HSE06 ΔSCF predicts that an N atom (bonded to 3 Ga at 1.91 to 1.97 Å and 1 Al at 1.93 Å; 2.3 Å from the defect's centre; 1.6 Å into the Al0.25Ga0.75N from the interface at the N face (000-1) of GaN) at interstitial H (charge -1; 0.3 Å into the Al0.25Ga0.75N from the interface at the N face (000-1) of GaN) in a stack of epitaxial Al0.25Ga0.75N constrained to the in-plane lattice of its GaN(0001) substrate (remark: atoms' shifts narrowly missed their lab check; one small model of the interface; the alloy is an ordered stand-in; includes this model's interface dipole) has a N 1s binding energy shift referenced to the average in the interior of defect-free GaN of -0.89 eV.
HSE06 ΔSCF on r2SCAN+rVV10 geometries gives an N atom (bonded to 2 C and Zr, and to Mg of the surface; N-C 1.46 Å, N-Zr 2.09 Å, N-surface Mg 2.45 Å) of intact adsorbed Zr(NMe2)4 on clean MgO(100) (surface coverage 0.71 nm⁻²) (remark: not checked against measurements) a N 1s core-level shift relative to N bonded to 2 C and Zr in gas-phase Zr(NMe2)4 of -0.14 eV.
HSE06 ΔSCF predicts that an N atom (bonded to 3 Si at 1.74 to 1.79 Å; 2.7 Å from the defect's centre; 0.4 Å into the Si from the interface) at an N vacancy with added 2 F (charge 0; spin moment 1 μB; at the interface) in a stack of Si3N4 on Si(001) (remark: atoms' shifts narrowly missed their lab check; one small model of the interface; the mean of any spin-split line; includes this model's interface dipole) has a N 1s XPS peak shift toward higher binding energy from the average position inside the amorphous Si3N4 before the defect is introduced of -0.29 eV.
PBEsol ΔSCF on r2SCAN+rVV10 geometries gives an N atom (in C12H29N3Ta; bonded to 2 C and Ta; one of 2 alike) of the adsorbed product of the step O-H* + Ta(NtBu)(NEt2)3 → O-Ta(NtBu)(NEt2)2* + HNEt2 on amorphous Ta2O5 with 4.7 OH per nm² (coverage 0.79 per nm²) (remark: not checked against measurements; one small patch, and a learned potential made the glass; the surface is metastable, as it has a lower form; the product may have lower forms) a shift in N 1s binding energy relative to N bonded to 2 C and Ta in gaseous TBTDET of -1.06 eV.
PBEsol ΔSCF on r2SCAN+rVV10 geometries predicts that an N atom (in C8H24N4Ta; bonded to 2 C and Ta; N-C 1.45 Å, N-Ta 1.95 Å) of the adsorbed product of the step Ge-H* + Ta(NMe2)5 → Ge-Ta(NMe2)4* + HNMe2 on Ge(100)-(2×1) with the dangling bond of every dimer atom saturated by one H (surface coverage 0.78 nm⁻²) (remark: not checked against measurements; the product may have lower forms; less sure, as electrons probably drifted into a level that the hole pulls down) has a N 1s core-level shift referenced to N with 2 C neighbours and one Ta neighbour in Ta(NMe2)5 vapour, averaged over 5 such atoms of 0.72 eV.
r2SCAN ΔSCF gives a Hf–Ge defect pair (HfSi–GeSi) in beta-trisilicon tetranitride (charge -2, atom: N with 1 Si at 1.65 Å, 1 Hf at 1.92 Å and 1 Ge at 1.93 Å, 1.8 Å from the defect) (remark: such values missed their lab check) a N 1s BE shift referenced to the same crystallographic site in the pristine host of -2.82 eV, a N 1s XPS chemical shift vs. the mean of all nitrogen sites in the defect-free crystal of -2.72 eV, an initial-state N 1s binding-energy shift with respect to the corresponding site in the pristine crystal of -2.31 eV and a core-hole screening component of the nitrogen 1s XPS chemical shift vs. the same crystallographic site in the defect-free crystal of -0.51 eV.
r2SCAN ΔSCF on r2SCAN+rVV10 geometries gives an N atom (in a molecule with no bond to the surface; bonded to 2 C and Hf; accepting an H bond from O; one of 4 alike) of intact adsorbed Hf(NEt2)4 on α-cristobalite SiO2 (101) with silanol number α_OH = 4.9 nm⁻² (single silanols) (surface coverage 0.61 nm⁻²) (remark: not checked against measurements; at best metastable, as a reacted form is lower) a ΔE_B(N 1s) vs. N bonded to 2 C and Hf in gas-phase Hf[N(C2H5)2]4 of 0.29 eV.
r2SCAN ΔSCF on r2SCAN+rVV10 geometries predicts that an N atom (bonded to 2 C and Si, and to Hf of the surface) of intact adsorbed SiH3(NiPr2) on HfO2(-111) (monoclinic, clean surface) (surface coverage 0.76 nm⁻²) (remark: not checked against measurements; at best metastable, as a reacted form is lower) has a shift in N 1s binding energy from that of N bonded to 2 C and Si in SiH3(NiPr2) vapor of -0.35 eV, a ΔE_IS(N 1s) vs. N bonded to 2 C and Si in gaseous SiH3(NiPr2) of 1.15 eV and a ΔBE_final(N 1s) vs. gas-phase SiH3(NiPr2), N with 2 C and Si neighbours of -1.50 eV.
r2SCAN ΔSCF on r2SCAN+rVV10 geometries gives an N atom (bonded to 2 H and C, and to Si of the surface) of intact adsorbed EtNH2 on bare Si(100), with buckled dimers (p(2×2)) (coverage 0.85 per nm²) (remark: not checked against measurements) a core-level N 1s binding-energy shift (relative to N bonded to 2 H and C in gaseous EtNH2) of 1.58 eV, an initial-state part of the N 1s shift (relative to N bonded to 2 H and C in gaseous EtNH2) of 4.16 eV and a final-state (screening) part of the N 1s shift (relative to N bonded to 2 H and C in gaseous EtNH2) of -2.58 eV.
HSE06 ΔSCF on r2SCAN+rVV10 geometries gives an N atom (in C4H12InN2; bonded to 2 C and In) of the adsorbed product of the step O-H* + In(NMe2)3 → O-In(NMe2)2* + HNMe2 on hydroxylated wurtzite ZnO(0001), with 5.6 bridging OH per nm² (coverage 0.92 per nm²) (remark: not checked against measurements; the slab has an unscreened polarization field; the product may have lower forms) a core-level N 1s binding-energy shift (relative to N bonded to 2 C and In in gaseous In(NMe2)3) of -2.83 eV.
PBEsol ΔSCF on r2SCAN geometries predicts that a S–B defect pair (SN–BGa) in gallium mononitride (charge +1, atom: N with 1 B at 1.59 Å and 3 Ga at 1.99 to 2.03 Å, 1.6 Å from the defect) (remark: such values missed their lab check) has a N 1s core-level binding energy shift from the defect-free crystal of 0.70 eV.
r2SCAN ΔSCF on r2SCAN+rVV10 geometries predicts that an N atom (in C2H6N; bonded to 2 C, and to Ta of the surface) of reacted Sn(NMe2)4 (split into C6H18N3Sn (on Ta) and C2H6N (on Ta)) on bare, distorted (100) surface of cubic TaN (surface coverage 0.65 nm⁻²) (remark: not checked against measurements; the thin slab distorts; the surface is metastable, as it has a lower form; the slab is probably too thin, so it may be 0.4 eV off; other products may be lower) has a Fermi-referenced nitrogen 1s binding energy plus the adsorbate-free surface's work function, minus the 1s binding energy of nitrogen bonded to 2 C and Sn in gaseous Sn(NMe2)4 of -1.83 eV, an initial-state ΔBE of N 1s (reference: N bonded to 2 C and Sn in Sn(NMe2)4 vapor, work function of the adsorbate-free surface added) of 0.30 eV and a final-state (screening) part of the N 1s shift (relative to N bonded to 2 C and Sn in gaseous Sn(NMe2)4, after adding the adsorbate-free surface's work function) of -2.13 eV.
HSE06 ΔSCF on r2SCAN+rVV10 geometries predicts that an N atom (in C2H6N; bonded to 2 C, and to Sn of the surface) of reacted HfCp(NMe2)3 (split into C9H17HfN2 (on O) and C2H6N (on Sn)) on clean rutile-SnO2(110) slab (surface coverage 0.78 nm⁻²) (remark: not checked against measurements; other products may be lower) has a core-level N 1s binding-energy shift relative to N bonded to 2 C and Hf in gaseous HfCp(NMe2)3, a mean over 3 such atoms of 0.78 eV.
r2SCAN ΔSCF predicts that a H–Li defect pair (H_i–Li_Al) in aluminium nitride (charge -1, atom: N with 1 H at 1.02 Å and 3 Al at 1.89 Å, 1.0 Å from the defect) (remark: such values missed their lab check) has a N 1s core-level binding energy shift from the defect-free crystal of 0.64 eV, a N 1s BE shift due to initial-state effects, relative to the perfect lattice of 0.25 eV and a final-state relaxation contribution to the N 1s BE shift from the perfect-lattice value of 0.39 eV.
r2SCAN ΔSCF on r2SCAN+rVV10 geometries gives an N atom (bonded to 2 C and Si, and to Cu of the surface; one of 2 alike) of intact adsorbed SiMe2(NMe2)2 on bare Cu(100) (coverage 0.99 per nm²) (remark: not checked against measurements; the hole is probably overscreened in this small cell) a work-function-corrected N 1s BE shift (adsorbate-free surface Φ added) relative to N bonded to 2 C and Si in gas-phase Me2Si(NMe2)2 of 0.60 eV and a final-state (screening) part of the N 1s shift (relative to N bonded to 2 C and Si in gaseous SiMe2(NMe2)2, after adding the adsorbate-free surface's work function) of -2.21 eV.
r2SCAN ΔSCF on r2SCAN+rVV10 geometries predicts that an N atom (in C10H31N5Ta; bonded to 2 C and Ta; one of 4 alike) of reacted Ta(NMe2)5 (turned into C10H31N5Ta (with H from the slab, on O)) on hydroxylated monoclinic ZrO2 (-111) facet with 4.5 μ-OH groups per nm² (surface coverage 0.75 nm⁻²) (remark: not checked against measurements; other products may be lower) has a N 1s core-level shift referenced to N with 2 C neighbours and one Ta neighbour in Ta(NMe2)5 vapour, averaged over 5 such atoms of -0.35 eV, a ΔE_IS(N 1s) relative to N bonded to 2 C and Ta in gaseous Ta(NMe2)5, averaged over 5 such atoms of 0.57 eV and a final-state contribution to the N 1s core-level shift vs. N bonded to 2 C and Ta in gas-phase Ta(NMe2)5, averaged over 5 such atoms of -0.92 eV.
r2SCAN ΔSCF on HSE06 geometries predicts that an N atom (bonded to 4 Si at 1.69 to 1.85 Å; 4.3 Å from the defect's centre; 3.4 Å into the amorphous Si3N4 from the interface at the N face (000-1) of Al0.25Ga0.75N) at an N vacancy (charge +3; 0.8 Å into the Al0.25Ga0.75N from the interface at the N face (000-1) of Al0.25Ga0.75N) in a stack of Si3N4 on the polar faces of Al0.25Ga0.75N (remark: atoms' shifts narrowly missed their lab check; one small model of the interface) has a N 1s core-level shift (CLS) referenced to the same atom in the defect-free cell of 1.99 eV.
PBEsol ΔSCF on r2SCAN+rVV10 geometries gives an N atom (in C2H6N; bonded to 2 C, and to 2 Co of the surface) of the adsorbed product of the step Ti(NMe2)4 → Ti(NMe2)3* + NMe2* on bare Co(0001) surface (surface coverage 1.19 nm⁻²) (remark: not checked against measurements; the product may have lower forms) a N 1s binding energy shift with respect to N bound to 2 C and one Ti in gas-phase TDMAT (work function of the adsorbate-free surface added) of 0.35 eV.
PBEsol ΔSCF on r2SCAN+rVV10 geometries gives an N atom (in C6H18N3Ti; bonded to 2 C and Ti; one of 2 alike) of the adsorbed product of the step Ti(NMe2)4 → Ti(NMe2)3* + NMe2* on clean InP(110) (surface coverage 0.68 nm⁻²) (remark: not checked against measurements; the product may have lower forms) a shift in nitrogen 1s binding energy from that of nitrogen bonded to 2 C and Ti in gaseous tetrakis(dimethylamino)titanium of 0.57 eV.
RPBE ΔSCF on r2SCAN+rVV10 geometries gives an N atom (in C8H20N2Si; bonded to 2 C and Si, and to Ru of the surface) of reacted SiH2(NEt2)2 (split into C8H20N2Si (on O and Ru) and 2 × H (on Ru)) on Ru(0001)-(2×2) with 0.25 ML of O in hcp sites (surface coverage 0.57 nm⁻²) (remark: not checked against measurements; other products may be lower) a core-level N 1s binding-energy shift (relative to N bonded to 2 C and Si in gaseous SiH2(NEt2)2, after adding the adsorbate-free surface's work function) of 0.09 eV.
r2SCAN ΔSCF on HSE06 geometries gives an N atom (bonded to 1 Si at 1.83 Å and 3 Ga at 1.93 to 1.96 Å; 3.1 Å from the defect's centre; 0.7 Å into the GaN from the interface at the N face (000-1) of GaN) at an N dangling bond (backed by three Ga) with O in place of the N (charge 0; 1.1 Å into the GaN from the interface at the N face (000-1) of GaN) in a stack of GaN capped with SiO2 on its polar surfaces (remark: atoms' shifts narrowly missed their lab check; one small model of the interface) a N 1s core-level shift (CLS) referenced to the same atom in the defect-free cell of 0.09 eV.
RPBE ΔSCF on r2SCAN+rVV10 geometries predicts that an N atom (bonded to O and Co) of intact adsorbed Co(CO)3(NO) on bare Rh(111) (coverage 1.01 per nm²) (remark: not checked against measurements; at best metastable, as a reacted form is lower) has a N 1s CLS with the bare substrate's work function added, vs. gaseous Co(CO)3(NO) (N site bonded to O and Co) of -3.01 eV.
PBEsol ΔSCF on r2SCAN+rVV10 geometries predicts that an N atom (in C4H12NSi; bonded to 2 C and Si, and to Al of the surface) of the adsorbed product of the step O-H* + SiH2(NEt2)2 → O-SiH2(NEt2)* + HNEt2 on chlorinated alpha-Al2O3 (0001) with 5.1 terminal Cl per nm² plus 5.1 bridging OH per nm² (surface coverage 0.73 nm⁻²) (remark: not checked against measurements; the product may have lower forms) has a N 1s CLS relative to N bonded to 2 C and one Si in free bis(diethylamino)silane of 1.65 eV.
PBEsol ΔSCF on r2SCAN+rVV10 geometries gives an N atom (in C6H14N; bonded to 2 C, and to 2 W of the surface) of the adsorbed product of the step SiH3(NiPr2) → SiH3* + NiPr2* on O-covered W(110) (0.50 ML, threefold sites, 2×1) (surface coverage 0.88 nm⁻²) (remark: not checked against measurements; the product may have lower forms) a N 1s CLS (reference: N bonded to 2 C and Si in SiH3(NiPr2) gas, WF of the adsorbate-free surface added) of -0.48 eV.